Calculated properties

[DFT (r2SCAN)] Ru2NbTi(021) (Cmmm, orthorhombic): surface energy per unit area = 2.6 J/m²
[r²SCAN+rVV10] wurtzite AlSb (P63mc), (10-10) surface: surface energy per unit area = 0.7 J/m²